Computed values

* orthorhombic Ir2Si (Pnma): r²SCAN product of resistivity and electron mean free path along the least favourable axis 24.5 ×10⁻¹⁶ Ω m²